DFT results

DFT (LDA) gives In₅Ag₄ (C2/m, No. 12) a DOS within ~0.2 eV of EF of 0.338 states/eV per atom.
hybrid DFT (HSE06) predicts that WMg₂TeO₈ (P2, No. 3) has an E_mix (ref. MgWO₄ and MgTeO₄, both P2/c) of -3.463 meV/atom.
rVV10 predicts that Sn₂Pt₃CoU₄ (Amm2, No. 38) (remark: doubtful) has an atomic volume of 22 Å^3/atom.
MS1 predicts that the (0 1 0) surface plane of Ti₃ZrN₂ (Amm2, No. 38) (film thickness 6.9 Å) has an electron work function of 3.5 eV.
DFT (r2SCAN) predicts that a Ga substitutional on Zn (Ga_Zn) (14-fold site) in Zn₈Pd₄La (C2/m, No. 12) (1 out of 16) has a cell length a of 10.33 Å, a unit-cell edge length b of 8.791 Å, a lattice parameter c of 5.430 Å, an average distance from the impurity site to the 14 nearest atoms of 2.954 Å and a relative change in volume per atom of 0.107 %.
LDA+U predicts that FeIn₁₅Se₁₆ (P3m1, No. 156) has a maximum local spin moment of 3.565 μB.
r2SCAN+D3(BJ) predicts that the (0 1 0) surface plane of ZrSnS₃ (Pnma, No. 62) (film thickness 5.5 Å) has an electron affinity of 4.2 eV.
hybrid DFT (HSE06) predicts that the (010) surface of Ga2Al3As4Sb (Imm2) (6.1 Å film) has a γ_surf of 0.8 J m-2.
DFT (PBEsol) predicts that a La substitutional on Zr (La_Zr) (site 1 of 4) in Zr₅Te₆ (P-3m1, No. 164) (1 out of 15) has a ΔE_sub of -0.3 eV.
hybrid DFT (HSE06) predicts that the (0 1 0) surface plane of MoBa₃O₆ (C2/m, No. 12) (film thickness 6.0 Å) has an average nearest-neighbour interatomic distance of 2.099 Å, a distance between the top and bottom atomic planes of the slab of 4.923 Å and a minimum nearest-neighbour distance of 1.764 Å.
r2SCAN+SOC gives a Sb substitutional on Sn (Sb_Sn) in Sn₂In₂AgAu₇ (C2/m, No. 12) (1 out of 4) (remark: doubtful: it includes the strain energy of another functional's geometry) a ΔE_sub of 0.1 eV.
v2-sregTM predicts that a Ga substitutional on B (Ga_B) in W₂B (I4/mcm, No. 140) (1 out of 8) has a DOS within ~0.4 eV of EF of 0.544 states/eV per atom.